Formula  System  Theory  Remark  Domain wall (DW) width (shear type, Frenkel-Kontorova estimate) [nm]
parallel GaSe homobilayer undergoing a sliding-induced stacking transition from AbbA BccB to AbbA CaaC  at -4% biaxial strain, sites lettered from the bottom, anions in capitals  r2SCAN+rVV10  this method missed its lab check  5.26